Calculated properties

| compound | space group | case | method | calculated E_gap [eV] |
|---|---|---|---|---|
| Ti3Co2Ga3(10-10) slab | P-62m | 11.4 Å film | r2SCAN+rVV10 | 0.00 |
| Pt2Ni3(101) slab | I4/mmm | 5.3 Å film | PBEsol+DMFT | 0.00 |